Computed values

| compound | symmetry | theory | result |
|---|---|---|---|
| Ag2PSe3 | #148 | r²SCAN+D4 | density 5.98 g/cm³; decomposition energy (negative if stable) 45 meV per atom |
| K2SeBr6 | #225 | r²SCAN+rVV10 | density 3.80 g/cm³; decomposition energy (negative if stable) 8 meV per atom; E_coh 2.50 eV/atom |
| ordered In0.5Al0.5F2 | #127 | DFT-r2SCAN | density 4.41 g/cm³; decomposition energy (negative if stable) 39 meV per atom; E_coh 4.75 eV/atom |
| K2NiAs2 (potassium nickel arsenide) | #63 | DFT-r2SCAN | density 3.73 g/cm³; decomposition energy (negative if stable) 182 meV per atom; E_coh 2.77 eV/atom; electronic density of states at the Fermi level N(E_F) 0.43 per eV per atom |